With r2SCAN-D4//ωB97X-D3(BJ), we obtain for cleavage of the IrCl–F bond in gas-phase IrFCl (remark: not checked against measurements) a D_0 of 4.88 eV.

Calculations on an ordered monolayer of the carboxylic acid C13H26O2 (R-COOH → RCOO* + ½ H2, R = dodecyl) on clean Cu(100) (molecules packed at 4.51 per nm², 2 to a cell) with rev-vdW-DF2 (remark: this kind of calculation missed its lab check) yield a d_SAM (top uncoated-surface atom to top adsorbate atom, excl. H) of 15.1 Å.

With scalar-relativistic r2SCAN, we obtain for the Se–Y pair (neutral atoms, isolated) (energies in the center-of-mass system, collision at zero impact parameter, lowest state found) (remark: not checked against measurements) an apsis of the collision at 1 eV of 1.842 Å, an apsis of the collision at 3 eV of 1.782 Å, an apsis of the collision at 10 eV of 1.641 Å, an apsis of the collision at 30 eV of 1.422 Å, an apsis of the collision at 100 eV of 1.127 Å and an apsis of the collision at 300 eV of 0.863 Å.

With vdW-DF2, we obtain for SiF2 adsorbed on Ru(0001), with a full layer of H in fcc hollows (coverage 0.99 per nm², intact) (remark: not checked against measurements; a bond of the surface opens) an adsorption energy, defined as E(adsorbate/surface) − E(surface) − E(free adsorbate) of -1.22 eV.

With ωB97M-V/SMD//B3LYP-D4, we obtain for the first intermediate in the aqueous cleavage of the Si-O bond of SiF3-OH by acid hydrolysis with H3O⁺ (3 further explicit waters, etchant at 1 mol/L, associative path; at this point: adduct) a Si(central)–O(leaving) Wiberg index of 0.69, a charge of the central Si in Knizia's intrinsic atomic orbital scheme of 2.06 e and a partial charge on the leaving oxygen from intrinsic atomic orbital analysis of -0.86 e.

Calculations on Mo(NH2)(CO)2* dissociation to Mo(NH)(CO)2* and H* on the Mo/N termination of β-Mo2N(001) with harmonic transition-state theory on r2SCAN+rVV10//rev-vdW-DF2 (remark: the same calculation in rev-vdW-DF2 missed its lab check on barriers; the surface itself rearranges) yield a base-10 logarithm of the forward reaction rate constant in s⁻¹ at 200 °C of -6.4, a base-10 logarithm of the forward reaction rate constant in s⁻¹ at 300 °C of -3.0 and a base-10 logarithm of the forward reaction rate constant in s⁻¹ at 400 °C of -0.7.

With HSE06-D3(BJ)//r2SCAN+rVV10, we obtain for the reaction O-H* + O-MoCl4* → (O)2MoCl3* + HCl (later ligand exchange; following O-H* + MoCl5 → O-MoCl4* + HCl; the grafted Mo is bonded to one O and one OH of the surface) on non-crystalline SiO2 with 4.1 surface OH per nm² (surface supercell of 1.45 nm²) (remark: not checked against measurements; one patch of a glass that a learned potential made) a reaction energy including product desorption of 0.85 eV, a reaction energy to the adsorbed products, before desorption of 0.59 eV and a desorption energy of the gas-phase product of 0.26 eV.

With RPBE//r2SCAN+rVV10, we obtain for the removal of one surface atom as AlH(g) on initially bare Al(111), after adsorbing 10.9 H per nm² (0.83 nm² cell) (remark: not checked against measurements; a rebuilt layer, which a real surface needn't reach; an upper bound) an energy required for removal at the least strongly held site found, any ligands being taken from the surface of 3.01 eV.